DFT results

r²SCAN gives Cl substituting for Si at the coincidence interface of C54 TiSi2(001) with Si-terminated 3C-SiC(111) (solute coverage of one atom per 0.59 nm², surface unit cells matched 3:7, relative rotation 10.7°, 1.6% and 1% strain on SiC, a < b < c setting) (remark: this method missed its lab check; an idealized interface, with no sites tried inside the SiC; includes a transfer of charge that parted faces wouldn't have) a Rice-Wang change in the work of separation per solute atom (negative if embrittling) (solute on the SiC fracture surface) of -2.08 eV and a change in the work of separation per area (solute on the SiC fracture surface) of -0.57 J/m².